First-principles data

a free-standing (0001) film of 6 cation layers cut from wurtzite (P63mc) GaN, 2×2 cell, with 4 × (NH2⁻ added on the positive face and H⁺ added on the negative face) per 35 Å² cell
functional: r2SCAN+rVV10
remark: not checked against measurements
average metal–nitrogen bond distance for N bonded to 4 cations at the positively poled surface: 1.95 Å
⟨q$_{Bader}$⟩ of N_4c at the positive polar surface: -1.61 e
average bond length of NH$_{2}$ coordinated to 1 cation on the positively polarized surface: 1.89 Å
avg. Bader partial charge of NH$_{2}$ (bound to 1 cation, positive polar surface): -0.48 e

freestanding Hf$_{0.5}$Zr$_{0.5}$O$_{2}$ membrane with (010) faces and 6 cation layers, derived from the antipolar orthorhombic Pbca polymorph, indexed on a 10.0 × 5.2 × 5.1 Å cell, Hf and Zr in alternate planes, with 2 × (O replaced by NH) on each face per 51 Å² cell
functional: r2SCAN+rVV10
remark: not checked against measurements; sensitive to the arrangement of H
average bond length d$_{avg}$ of N coordinated to 4 metal atoms at the surface with higher E$_{vac}$: 2.18 Å
⟨q$_{Bader}$⟩ of N bound to 4 cations at the higher-E$_{vac}$ surface: -1.72 e
average bond length of NH$_{2}$ bonded to 2 cations on the surface with the higher vacuum level: 2.25 Å
mean Bader charge on NH$_{2}$ coordinated to 2 cations on the higher-vacuum-level side: -0.60 e
average bond length d$_{avg}$ of O coordinated to 2 metal atoms at the surface with higher E$_{vac}$: 1.98 Å
⟨q$_{Bader}$⟩ of O bound to 2 cations at the higher-E$_{vac}$ surface: -1.24 e